Calculated properties

Compound	Space group	System	Functional	Remark	Result
Be5STe4	Imm2, No. 44	-	DFT (PBEsol)	-	softest optical mode frequency at q = 0 (negative if unstable) 68.49 cm^-1
Zr2VSi2	P4/mbm	-	PET-OMAD-S (machine-learned potential)	-	softest optical mode frequency at q = 0 (negative if unstable) 86.74 cm^-1
Ti2Mn2VFeAl2	P-4m2, No. 115	-	PET-OMat-S (machine-learned potential)	-	softest optical mode frequency at q = 0 (negative if unstable) 127.0 cm^-1
Rb2Ag2HfSe4	C222	-	DFT (PBEsol)	-	softest optical mode frequency at q = 0 (negative if unstable) 33.33 cm^-1; orientationally averaged electronic relative permittivity ε_r,∞ 5.291; directionally averaged long-wavelength refractive index 2.300
In4BP4Sb	Imm2, No. 44	-	GAM	-	softest optical mode frequency at q = 0 (negative if unstable) -171.6 cm^-1
RbNaCu4Cl4I2	Pm, No. 6	-	PET-MAD-S 1.6 (machine-learned potential)	-	softest optical mode frequency at q = 0 (negative if unstable) 18.54 cm^-1
Zr3TaSe8	R-3m, No. 166	-	rVV10	-	softest optical mode frequency at q = 0 (negative if unstable) 52.64 cm^-1
Ti6MoCu	Pmmm, No. 47	-	EAM (force field)	doubtful: it relaxed to a cell whose proportions differ from the given one's by over 8%	softest optical mode frequency at q = 0 (negative if unstable) 61.69 cm^-1
Y2ScMo9	R-3m, No. 166	-	SevenNet-0 (machine-learned potential)	-	softest optical mode frequency at q = 0 (negative if unstable) -50.49 cm^-1
BaZnIn	P63/mmc, No. 194	-	PET-OMAD-S (machine-learned potential)	-	softest optical mode frequency at q = 0 (negative if unstable) 29.03 cm^-1
La6LuSe8	Fm-3m	-	DFT (r2SCAN)	-	softest optical mode frequency at q = 0 (negative if unstable) 65.96 cm^-1
ScRuCuSn	F-43m	-	DFT (PBEsol)	-	softest optical mode frequency at q = 0 (negative if unstable) 117.0 cm^-1
Zn2Sn2P3Sb	C2, No. 5	-	MACE-MPA-0 (machine-learned potential)	-	softest optical mode frequency at q = 0 (negative if unstable) 67.91 cm^-1
Ga4AlN3As2	Cm, No. 8	-	PET-OMAD-S (machine-learned potential)	-	softest optical mode frequency at q = 0 (negative if unstable) 74.88 cm^-1
Co4Pd5	I4/mmm, No. 139	-	EAM (force field)	-	softest optical mode frequency at q = 0 (negative if unstable) 98.41 cm^-1
Sc6RuS2	P-62m, No. 189	-	MACE-MPA-0 (machine-learned potential)	-	softest optical mode frequency at q = 0 (negative if unstable) 68.88 cm^-1
Ta3Co2Cu3	P-62m, No. 189	-	MACE-MPA-0 (machine-learned potential)	-	softest optical mode frequency at q = 0 (negative if unstable) 85.53 cm^-1
Zn2GaPN4	I-4	-	DFT (PBEsol)	-	softest optical mode frequency at q = 0 (negative if unstable) 170.2 cm^-1; orientationally averaged electronic relative permittivity ε_r,∞ 5.505; directionally averaged long-wavelength refractive index 2.346; optical anisotropy Δn (n_e − n_o) -0.013
IrCu4Al5	C2/m, No. 12	-	MACE-MPA-0 (machine-learned potential)	-	softest optical mode frequency at q = 0 (negative if unstable) 90.98 cm^-1
Fe6CSi2	P-62m, No. 189	spins ferromagnetic	DFT (PBEsol)	-	softest optical mode frequency at q = 0 (negative if unstable) 37.74 cm^-1
C5H5NO3	Pnma, No. 62	at 1 GPa	SevenNet-0+D3(BJ) (machine-learned potential)	-	softest optical mode frequency at q = 0 (negative if unstable) -44.56 cm^-1
Cd3Be2Te5	R3m, No. 160	-	SevenNet-l3i5 (machine-learned potential)	-	softest optical mode frequency at q = 0 (negative if unstable) 20.95 cm^-1
CaPtPdGe2	I-4m2, No. 119	-	DFT (PBEsol)	-	softest optical mode frequency at q = 0 (negative if unstable) 57.16 cm^-1
SrNiTeO6	P312, No. 149	-	MACE-MPA-0+D3(BJ) (machine-learned potential)	-	softest optical mode frequency at q = 0 (negative if unstable) 117.5 cm^-1
TiRuCoAl	Pmmm, No. 47	-	DFT (PBEsol)	-	softest optical mode frequency at q = 0 (negative if unstable) 198.8 cm^-1
Sc3Zn2In	P4/mmm, No. 123	-	DFT (PBEsol)	-	softest optical mode frequency at q = 0 (negative if unstable) 87.69 cm^-1
TaWTi2C4	C2/m	-	PET-OMat-S (machine-learned potential)	-	softest optical mode frequency at q = 0 (negative if unstable) 106.5 cm^-1
Cd2LaAuTe4	P2/m, No. 10	-	PET-OMat-S (machine-learned potential)	-	softest optical mode frequency at q = 0 (negative if unstable) -48.27 cm^-1
C16H12O2Se9	P-1, No. 2	-	rVV10	-	softest optical mode frequency at q = 0 (negative if unstable) 23.09 cm^-1
Al4N2AsSb	P3m1, No. 156	-	MACE-MPA-0 (machine-learned potential)	-	softest optical mode frequency at q = 0 (negative if unstable) 20.99 cm^-1
C12H8AgN5O3	C2, No. 5	at 2 GPa	rVV10	-	softest optical mode frequency at q = 0 (negative if unstable) 20.80 cm^-1
TiS2	-	sheet, +2% biaxial strain in its plane	DFT (r2SCAN)	-	softest optical mode frequency at q = 0 (negative if unstable) 124.9 cm^-1